DFT results

crystal & space group & case & functional & remark & result \\
\hline
diamond cubic Si & - & H$_{i}$–V$_{Si}$, lowest-energy configuration for each charge state & HSE & - & E$_f$(strained) − E$_f$(unstrained) for q = +1 at E$_F$ = E$_{VBM}$, hydrostatic ΔV/V$_0$ = -1.5% -46 meV; E$_f$(strained) − E$_f$(unstrained) for q = +1 at E$_F$ = E$_{VBM}$, hydrostatic ΔV/V$_0$ = +1.5% 19 meV; formation energy relative to the unstrained crystal at +2% biaxial strain in the (001) plane, most stable orientation, defect charge +1, Fermi energy at the valence band edge 113 meV; E$_{form}$(ε = +1%) − E$_{form}$(ε = 0), uniaxial σ ∥ [110], q = +1, E$_F$ = E$_V$, lowest-energy orientation -8 meV \\
single F-for-O substitution in a low-density model of amorphous InGaZnO$_4$ at 5.53 g/cm³ & - & O site, original bond lengths 1.85 Å (Ga), 1.87 Å (Zn), 1.97 Å (Zn), Fermi energy at the CBM, relative to ½F$_2$ and ½O$_2$ & HSE & a learned potential made the glass; not checked against measurements; one site in one model; includes a lasting rearrangement of the glass & defect formation energy E^f[X^q] for q = -1 0.37 eV \\
B3 AlSb & - & P$_{Al}$ defect, neutral charge state & GGA-PBEsol & its small supercell probably lowers the symmetry; from a small supercell, whose images affect the defect strongly & separation between the phosphorus atom and each of its 3 nearest antimony atoms 2.70 angstrom; force constant k of the P–Sb stretch (3 nearest Sb atoms) 3.2 eV/Å²; distance between P and its 4th closest Sb neighbour 2.71 angstrom; k$_{stretch}$(P–Sb) for the 4th nearest Sb 3.0 eV/Å² \\
clean MgO(100) surface & - & O atom (bonded to H and C) of intact adsorbed acetic acid, at a coverage of 0.71/nm² & r2SCAN on r2SCAN+rVV10 geometries & at best metastable, as a reacted form is lower & Bader effective charge of oxygen in the ground state -1.21 e \\
cubic CoSi & P2$_1$3, No. 198 & substrate-free layer, 0.51 nm thick, parallel to the (111) plane, asymmetric slab of 8 atomic layers, Co-terminated top surface cut 0.71 Å above the next Si layer, T = 300 K, transport along [1$\bar{2}$1] & PBEsol on rescaled r2SCAN geometries & not checked against measurements; a lower magnetic state may have been missed; functionals differ widely on its moments & Sharvin conductance per unit width 2.67 G₀/nm; area-normalized ballistic conductance 0.409 ×10¹⁵ S/m²; specific ballistic conductance (G/A) divided by its bulk value 5.32; σ/σ$_{bulk}$ in the constant relaxation time approximation with τ = τ$_{bulk}$ 3.87; majority-spin fraction of the ballistic conductance 44 % \\
amorphous ternary oxide containing indium and zinc in a mole ratio of 1 to 5 & - & metal with the most spin at an O vacancy (charge +1) & r²SCAN & not checked against measurements; a learned potential made the glass; the isotropic part lacks core polarization; such forms are almost never the stable ones; most sites may ionize in a larger cell & isotropic ⁶⁷Zn hyperfine coupling (mean over 6 sites where that is Zn) 202 MHz; isotropic ⁶⁷Zn hyperfine coupling (lowest of 6 sites where that is Zn) 108 MHz; isotropic ⁶⁷Zn hyperfine coupling (highest of 6 sites where that is Zn) 321 MHz; scatter (1σ) of the isotropic ⁶⁷Zn hyperfine coupling (over 6 sites where that is Zn) 90 MHz \\
amorphous ternary oxide containing indium and gallium in a mole ratio of 1 to 1 & - & H on metal at an O vacancy holding two H (charge +2) & LAK on r2SCAN geometries & such values missed their lab check, which had only other elements; a learned potential made the glass; some sites aren't minima in HSE06 & absolute ²H quadrupole coupling constant C_Q, averaged over 4 sites 0.078 MHz; ²H quadrupole coupling e²qQ/h (C_Q), smallest magnitude among 4 sites 0.062 MHz; ²H quadrupole coupling e²qQ/h (C_Q), largest magnitude among 4 sites 0.086 MHz; 1σ scatter of absolute ²H C_Q values over 4 sites 0.011 MHz \\
tetragonal CaNNi & P4$_2$/mmc, No. 131 & - & TASK & not checked against measurements & product of bulk resistivity and electron mean free path for current along a, with constant mean free path 9.31 ×10⁻¹⁶ Ω m²; ρλ along the c axis at constant λ 420 ×10⁻¹⁶ Ω m²; direction-averaged ρ₀λ product (constant mean free path approximation) 13.8 ×10⁻¹⁶ Ω m² \\
wurtzite AlN & - & V$_{N}$–O$_{N}$, charge -2, atom: O with 3 Al at 1.80 to 1.90 Å, part of the defect & r²SCAN & - & ground-state partial charge on oxygen from Bader analysis -1.74 e \\
α-quartz O$_2$Si & P3$_2$21, No. 154 & P$_{O}$ defect, charge 0, spin 1/2, about C1 symmetry, nucleus: P with 2 Si at 2.16 to 2.17 Å, part of the defect and with the most spin & r2SCAN on HSE06 geometries & the isotropic part lacks core polarization & isotropic ³¹P hyperfine coupling constant 241 MHz; anisotropic part of the ³¹P hyperfine tensor, (A∥ − a$_{iso}$)/2 278 MHz \\
free-standing (100) slab of nonpolar orthorhombic (Pbcn) HfO$_2$ with 6 cation layers & - & 2 adsorbed H$_2$O per face per 30 Å² surface unit cell, indices based on a 4.9 × 5.7 × 5.2 Å unit cell & PBEsol on r2SCAN+rVV10 geometries & the same calculation in r2SCAN+rVV10 missed its lab check & γ$_{surf}$ (mean of both faces, relative to the crystal and free H2O at 0 K) -0.12 J/m²; average adsorption energy E$_{ads}$ per H$_2$O molecule, referenced to the clean slab (negative if favourable) -1.904 eV \\
isolated system of one neutral technetium atom and one neutral platinum atom & - & ΔE = E$_{pair}$ − ΣE_atom, lowest electronic state identified & scalar-relativistic r2SCAN & not checked against measurements; r2SCAN's free Tc atom has a configuration that isn't the lowest in CCSD(T); lacks spin-orbit coupling, which matters here & potential energy of interaction with the atoms 1.8 Å apart 0.621 eV; potential energy of interaction with the atoms 2 Å apart -3.144 eV; potential energy of interaction with the atoms 2.2 Å apart -4.195 eV \\
Mo & Im-3m & in shear on (123) along [11-1], other stresses relaxed & r²SCAN & - & relative volume change at 21% shear strain 1.8 %; relative volume change at 24.5% shear strain 2.2 %; relative volume change at 26.2% shear strain 2.5 %; relative volume change at 28% shear strain 2.6 % \\
overlayer of CH$_3$C on Si-terminated C49-TiSi$_2$(021) (a < c < b setting) & - & cell cross-section 1.36 nm^2 & rev-vdW-DF2 & - & WF at 7.4 per nm² 3.70 eV; adsorbate Bader charge, averaged over the adlayer, at 7.4 adsorbates/nm² -1.59 e; WF at 8.1 per nm² 3.49 eV; adsorbate Bader charge, averaged over the adlayer, at 8.1 adsorbates/nm² -1.58 e \\
isolated system of one neutral sodium atom and one neutral technetium atom & - & ΔE = E$_{pair}$ − ΣE_atom, lowest electronic state identified & scalar-relativistic PBE0 & not checked against measurements & potential energy of interaction with the atoms 0.2 Å apart 8863.5 eV; potential energy of interaction with the atoms 0.25 Å apart 5468.9 eV; potential energy of interaction with the atoms 0.3 Å apart 3559.3 eV; potential energy of interaction with the atoms 0.35 Å apart 2439.4 eV; potential energy of interaction with the atoms 0.4 Å apart 1747.0 eV; potential energy of interaction with the atoms 0.45 Å apart 1283.5 eV \\
clean W(110) & - & reaction Hf(MeCp)2Me(OMe) → C14H19HfO* + H* (by C-H scission; Hf(MeCp)2Me(OMe) = methoxo(methyl)bis(methylcyclopentadienyl)hafnium) at a full inhibitor layer of acetic acid (bound by AcOH → C2H3O2* + ½ H2; 7.4 per nm²), simulation cell cross-section 1.48 nm² & rev-vdW-DF2//r2SCAN+rVV10 & not checked against measurements; from a constrained structure, not a true saddle; the inhibitors move aside, over an unknown barrier & transition-state energy relative to the separated reactants 4.49 eV; shift of the transition-state energy by the inhibitor, inhibited less uninhibited surface, each at its best site 6.88 eV \\
cleavage of the Ge–Sn bond by aqueous F⁻ in the GeH$_3$-SnH$_3$ cluster model of GeSn & - & adduct-free direct pathway, 1 M etchant, 3 added explicit waters & ωB97M-V/C-PCM//B3LYP-D4 & this method missed its lab check; the change with temperature is unreliable & log10 k (Eyring, per bond, k in s⁻¹, 80 °C, 1 M etchant) -7.9 \\
clean germanium (100) surface with buckled dimers in a p(2×2) arrangement & - & etch step COF2(g) → COF (on 1 Ge) + F (on 1 Ge) (COF2 breaking its C-F bond), supercell cross-section 1.28 nm² & HSE06-D3(BJ)//r2SCAN+rVV10 & not checked against measurements & E$_{ads}$ of the reactant (negative if bound) -0.34 eV; product energy minus the sum of the isolated reactant energies -1.81 eV \\
wurtzite-structure GaN containing 8.33 at.% calcium and 8.33 at.% titanium relative to total cations & - & (0001) film, in-plane biaxial strain -2%, a single quasi-random Ga$_{40}$Ca$_4$Ti$_4$N$_{48}$ configuration & r2SCAN+rVV10 & not checked against measurements & lattice parameter a 3.174 angstrom; unit-cell parameter c 5.277 angstrom \\
H$_3$PO$_4$-induced Si–O bond rupture in the HSQ model compound SiH(OH)$_2$–OSiH$_3$ in aqueous media & - & 3 additional explicit water molecules, 1 M etchant, associative mechanism & PBE0-D3(BJ)/SMD//B3LYP-D4 & this method missed its lab check & free energy of activation ΔG$_{act}$ (25 °C, max. rise from reactants or any prior minimum) 67.2 kJ mol⁻¹; log10 k (Eyring, per bond, k in s⁻¹, 25 °C, 1 M etchant) 1.0 \\
amorphous In-Ga-Zn oxide (In:Ga:Zn = 1:3:2) & - & H on metal at an O vacancy holding two H (charge 0) & r²SCAN & such values missed their lab check, which had only other elements; a learned potential made the glass; some sites aren't minima in HSE06; some sites include a lasting rearrangement of the glass & absolute ²H quadrupole coupling constant C_Q, averaged over 12 sites 0.075 MHz; ²H quadrupole coupling e²qQ/h (C_Q), smallest magnitude among 12 sites 0.039 MHz; ²H quadrupole coupling e²qQ/h (C_Q), largest magnitude among 12 sites 0.098 MHz; 1σ scatter of absolute ²H C_Q values over 12 sites 0.017 MHz \\
atomic Cl on Cl-precovered Ru(0001) (6.9 Cl/nm²) & - & cell cross-section 1.02 nm^2 & rev-vdW-DF2 & - & nearest surface Ru distance from adsorbate Cl 2.38 angstrom \\
an O vacancy near the interface of nitrided SiO2 on the polar faces of 4H-SiC & - & 0.9 Å into the amorphous SiO2 from interface 1, the Si face, (0001), of 4H-SiC against nitrided SiO2 & HSE & one site in one model; a metastable level; this method missed its lab check & Fermi level above the 4H-SiC VBM at which charge states +2 and +1 have equal formation energy 0.46 eV; Fermi level above the 4H-SiC VBM at which charge states +1 and 0 have equal formation energy 0.03 eV \\
substitutional nitrogen impurity (N_O) in an amorphous oxide of In and Zn in the atomic ratio 1:2 & - & O site originally coordinated by four Zn atoms at 1.88, 1.92, 1.94 and 2.12 Å & HSE06 (relaxed in HSE06) & a learned potential made the glass; not checked against measurements, and a related check on crystals missed; one site in one model & E$_{CBM}$ - E(+/0) 0.55 eV; E$_{CBM}$ - E(0/-) 0.28 eV; E(+/-) - E$_{VBM}$ 1.65 eV; E(+/0) - E$_{VBM}$ 1.51 eV; E(0/-) - E$_{VBM}$ 1.79 eV \\